protolytic ligand exchange Mo(N(CH3)2)4 + N2H4 → Mo(N(CH3)2)3(NH2NH) + HN(CH3)2 in the gas phase by ωB97M-V//ωB97X-D3(BJ) => Eckart tunneling correction factor for the highest transition state at 100 °C 2.8, Eckart tunneling correction factor for the highest transition state at 200 °C 1.9, Eckart tunneling correction factor for the highest transition state at 300 °C 1.5, Eckart tunneling correction factor for the highest transition state at 400 °C 1.4
protolytic ligand exchange Nb(N(CH3)2)5 + H2O2 → Nb(N(CH3)2)4(OOH) + HN(CH3)2 in the gas phase by ωB97M-V//ωB97X-D3(BJ) => Eckart tunneling correction factor for the highest transition state at 100 °C 1, Eckart tunneling correction factor for the highest transition state at 200 °C 1, Eckart tunneling correction factor for the highest transition state at 300 °C 1, Eckart tunneling correction factor for the highest transition state at 400 °C 1
gas-phase Si(CH3)3(N(CH3)2) + CH3CH2OH ⟶ Si(CH3)3(OCH2CH3) + HN(CH3)2 by ωB97M-V//ωB97X-D3(BJ) => Eckart tunneling correction factor for the highest transition state at 100 °C 1.1, Eckart tunneling correction factor for the highest transition state at 200 °C 1, Eckart tunneling correction factor for the highest transition state at 300 °C 1, Eckart tunneling correction factor for the highest transition state at 400 °C 1
the gas-phase protolysis TaH2I3 + H2 → TaH3I2 + HI by ωB97M-V//ωB97X-D3(BJ) => Eckart tunneling correction factor for the highest transition state at 100 °C 1.1, Eckart tunneling correction factor for the highest transition state at 200 °C 1, Eckart tunneling correction factor for the highest transition state at 300 °C 1, Eckart tunneling correction factor for the highest transition state at 400 °C 1
gas-phase Si(CH3)3(N(CH3)2) + CH3SH ⟶ Si(CH3)3(SCH3) + HN(CH3)2 by ωB97M-V//ωB97X-D3(BJ) => Eckart tunneling correction factor for the highest transition state at 100 °C 1, Eckart tunneling correction factor for the highest transition state at 200 °C 1, Eckart tunneling correction factor for the highest transition state at 300 °C 1, Eckart tunneling correction factor for the highest transition state at 400 °C 1
gas-phase conversion of In(CH3)3 to In(CH3S)(CH3)2 via protonolysis by CH3SH with release of CH4 by ωB97M-V//ωB97X-D3(BJ) => Eckart tunneling correction factor for the highest transition state at 100 °C 3.2, Eckart tunneling correction factor for the highest transition state at 200 °C 2, Eckart tunneling correction factor for the highest transition state at 300 °C 1.6, Eckart tunneling correction factor for the highest transition state at 400 °C 1.4
gas-phase conversion of WO2Cl2 to WO2(CH3CH2O)Cl via protonolysis by CH3CH2OH with release of HCl by ωB97M-V//ωB97X-D3(BJ) => Eckart tunneling correction factor for the highest transition state at 100 °C 1.3, Eckart tunneling correction factor for the highest transition state at 200 °C 1.2, Eckart tunneling correction factor for the highest transition state at 300 °C 1.1, Eckart tunneling correction factor for the highest transition state at 400 °C 1.1
gas-phase conversion of InF3 to In(PH2)F2 via protonolysis by PH3 with release of HF by ωB97M-V//ωB97X-D3(BJ) => Eckart tunneling correction factor for the highest transition state at 100 °C 2, Eckart tunneling correction factor for the highest transition state at 200 °C 1.6, Eckart tunneling correction factor for the highest transition state at 300 °C 1.4, Eckart tunneling correction factor for the highest transition state at 400 °C 1.3